{"formula": "polar Pca2₁ phase of HfO2 with 6.25 cat.% La and compensating vacancies on 1.56% of O sites", "case": "biaxially strained (-2%) (111) film, one Hf30La2O63 special quasi-random supercell, monodomain state, direction 1 the long axis and direction 3 the polar axis, with P measured from fluorite", "xc": "DFT-r2SCAN", "remark": "not checked against measurements", "piezoelectric strain coefficient d33,f of a clamped thin film, normal to the film plane [pm/V]": -5.96}